Formula, Symmetry, Case, Theory, Remark, Result
Ru(η5-C5H5)2 adsorbed on clean Rh(111), -, "adsorbed as the whole molecule, 1.01 per square nanometre", r2SCAN+rVV10, "this method missed its lab check; partly dissociated, with a bond stretched by over 18%; at best metastable, as a reacted form is lower in r2SCAN+rVV10", "adsorption energy, negative when adsorption is favourable -2.05 eV"
the gas-phase reaction Rh(CH2CHCH2)3 → Rh(CH2CHCH2)2 + CH2CHCH2, -, -, PBE0-D3(BJ), not checked against measurements, ΔrH(298 K) 203.0 kJ mol⁻¹; ΔS at 298 K and 1 bar 195 J/(mol K)
gas-phase dissociative electron attachment e⁻ + Hhfac → CF3C(OH)CC(O)CF3 + H⁻, -, parent molecule: hexafluoroacetylacetone (enol), r2SCAN-D4//ωB97X-D3(BJ), not checked against measurements, thermodynamic energy threshold E_thr at 0 K 4.16 eV
wurtzite ZnO, "P63mc, hexagonal", "vacancy on the O sublattice, μ_tot(q = +1) = 1 μB, μ_tot(q = 0) = 0 μB", r2SCAN + one-dimensional multiphonon theory with HSE06 coupling, "one charge is never the lowest (negative U); near or past the s-wave limit, so it only shows fast capture; such values missed their lab check badly, and real capture can be far faster", direct MPE electron capture cross section at room temperature (initial charge +1) 2.6e-12 cm²
amorphous InGaZnO4 of low density (5.53 g/cm³), -, "O atom (bonded to 1 In, 1 Ga and 1 Zn; 3.34 Å from the defect) at an O vacancy holding one H (charge -1; as H on metal; the missing O was bonded to 4 In; nearest metals In at 1.9 Å, In at 2.0 Å, In at 2.5 Å, In at 2.7 Å and Ga at 3.6 Å)", r²SCAN, "such values missed their lab check; a learned potential made the glass; metals trap two of the electrons, and in HSE06 such forms are almost never as stable as charge +1; includes a lasting rearrangement of the glass", ¹⁷O quadrupole coupling constant (C_Q) 5.52 MHz; quadrupolar asymmetry parameter ηQ 0.31
amorphous TiO2 with 4.1 OH per nm², -, "reaction O-H* + Hf(NMe2)4 → O-Hf(NMe2)3* + HNMe2 (Hf(NMe2)4 = tetrakis(dimethylamido)hafnium) at a full inhibitor layer of butylphosphonic acid (bound by BuPO3H2 + OH* → PC4H10O3* + H2O; 3.4 per nm²), less one molecule per cell,, 1.46 nm² cell, gas at 10 Pa", transition-state theory on rev-vdW-DF2//r2SCAN+rVV10, not checked against measurements; an unconfirmed saddle; one patch of a glass that a learned potential made; the reference layer relaxed to a lower form; with estimated vibrations, "log10 k_fwd (k_fwd in s⁻¹, adsorbed reactant) at 250 °C 2.9"
free-standing (011) slab of polar orthorhombic (Pca21) HfO2 with 8 cation layers, -, "polar along c, each face carrying 2 × 2 F in place of 2 O per 37 Å²", r2SCAN+rVV10, "not checked against measurements; includes the effect of the field from its faces' net charge; rough, as the bare film leaves this phase", "ΔE per O → 2 F exchange vs. the bare slab (HF in, H2O out, negative if favorable) -2.143 eV"
alpha-quartz SiO2, -, "Ir interstitial, q = +1, S = 1, approximate C2 symmetry", PBEsol on HSE06 geometries, -, spin population summed over all Ir atoms 1.61 electrons; spin population summed over all O atoms 0.38 electrons; spin population summed over all Si atoms 0.01 electrons
gaseous CHF2Br, -, name: bromodifluoromethane, PBE0-D3(BJ)//ωB97X-D3(BJ), -, IE_v 11.31 eV; ionization energy (adiabatic) 10.88 eV
bare Ru(0001), -, "(1,3-cyclohexadiene)(p-cymene)ruthenium adsorbed on a full inhibitor layer of acetic acid (bound by AcOH → C2H3O2* + ½ H2; 7.6 per nm²), less one molecule per cell,, 1.57 nm² cell", transition-state theory on optB88-vdW//r2SCAN+rVV10, not checked against measurements; with estimated vibrations, log10 of the first-order rate constant for molecular desorption in s⁻¹ at 150 °C 11.5; log10 of the first-order rate constant for molecular desorption in s⁻¹ at 250 °C 13.0
gas-phase reaction B(NEtMe)3 + H2S → B(NEtMe)2(SH) + HNEtMe, -, -, ωB97M-V//PBE0-D3(BJ), not checked against measurements; the barrier from the reactants' complex may be much higher, "enthalpy of activation at 298 K (one step, relative to separated reactants) 71.1 kJ mol⁻¹; one-step Gibbs free energy barrier at 298 K and 1 bar relative to the separated reactants 119 kJ mol⁻¹; one-step Gibbs free energy barrier at 500 K and 1 bar relative to the separated reactants 151 kJ mol⁻¹; one-step Gibbs free energy barrier at 700 K and 1 bar relative to the separated reactants 183 kJ mol⁻¹"
"aqueous conversion of [Pb(C3H4N2)(OH)(H2O)2]⁺ (distorted seesaw, singlet, ligand bound by 1 ring N, protonated at ring N) to [Pb(C3H4N2)(OH)(H2O)]⁺ (trigonal pyramidal, singlet, ligand bound by 1 ring N, protonated at ring N)", -, "balanced by liquid water; ligand, in any protonation state: pyrazole", r2SCAN-D4/SMD//B3LYP-D4 with no outer waters, not checked against measurements, standard Gibbs energy difference (products − reactants) at 25 °C -0.8 kJ mol⁻¹